Calculated properties

crystal  symmetry  system  method  remark  result
Ti2Se3  R-3c, No. 167  (10-11)-oriented surface, 10.3 Å thick  r2SCAN  -  surface energy per unit area 0.8 J/m²
damiaoite (PtIn2)  -  Pt-site Sb, substitution level 1/8  OFR2  doubtful: it includes the strain energy of another functional's geometry  ΔE_sub 1.5 eV
SrTiVO5  C2/c  La substituting for Sr, 1 in 4  AM05  doubtful: it includes the strain energy of another functional's geometry  ΔE_sub -0.4 eV
In5GaP6  C2  (100) surface, 12.3 Å film  HISS  -  electron affinity χ 3.6 eV
InAu2Sb  Pm, No. 6  In-site Cd, substitution level 1/8  HSE06  doubtful: it includes the strain energy of another functional's geometry  ΔE_sub 0.2 eV
NbWMo2  Immm, No. 71  (100)-oriented surface, 7.9 Å thick  r2SCAN+SOC  -  average DOS within approximately ±0.2 eV of the Fermi level 0.898 states/eV per atom
Nb2CrMo3  R-3m  -  PBEsol  -  average DOS within approximately ±0.4 eV of the Fermi level 1.107 states/eV per atom; highest Γ-point phonon frequency of the simulation cell 375.4 cm^-1; energy of mixing ΔE_mix (reference states: NbCr2 and NbMo2, both in space group Fd-3m) 17.40 meV/atom
Sr2Zn4InAl3  P-4m2, No. 115  neutral Al-on-Zn antisite (site 1 of 3), pure-element reservoirs, 30-atom supercell  PBEsol  -  formation enthalpy -0.1 eV
IrRhNi2Al4  R-3m, No. 166  (11-20)-oriented surface, 10.4 Å thick  r2SCAN  -  nearest-neighbor distance averaged over all atoms 2.487 angstrom; geometric slab thickness excluding atomic radii 8.520 angstrom; shortest interatomic distance d_min 2.419 angstrom
Se36S17I  C2, No. 5  -  rVV10  doubtful: the moment doesn't fit the electron count, so bands are partly filled on this k-mesh  highest spin magnetic moment among all atomic sites 0.117 Bohr magnetons
In2GaBP4  Pm, No. 6  P-site As (site 4 of 4), substitution level 1/16  r2SCAN  -  a 6.689 angstrom; lattice constant b 3.877 angstrom; length of lattice vector c 6.792 angstrom; average distance from the impurity site to the 4 nearest atoms 2.497 angstrom; relative variation of the volume per atom 0.736 %
Ge2Si3C5  Imm2, No. 44  -  rVV10  -  atomic volume 13 Å³ per atom
Mo2Se3Te  -  neutral vacancy on the Te sublattice in a sheet, 36-atom supercell  HSE06  -  calculated widest band gap in the vicinity of the Fermi level 1.495 eV; calculated energy separation between the highest filled and lowest empty states 1.495 eV
Ag3Ga2  -  slab cut parallel to the (0001) plane, roughly 11 Å in thickness, outermost Ga sites occupied by In  HSE06  -  work function Φ 3.8 eV
Ba2Sr2S3O  I4/mmm, No. 139  -  MACE-MPA-0+D3(BJ) (machine-learned potential)  -  shear modulus (VRH average) 28.01 GPa; polycrystalline Young's modulus (Hill) 69.56 GPa; highest Γ-point phonon frequency of the simulation cell 317.1 cm^-1; Poisson's ratio (Voigt–Reuss–Hill average) 0.242; longitudinal acoustic velocity (polycrystalline average) 4.417 km s⁻¹; transverse sound velocity v_t of the polycrystalline aggregate 2.578 km s⁻¹
BaLaAgS3  P21/m  (010) surface, 4.2 Å film  HSE06  -  electron affinity χ 1.7 eV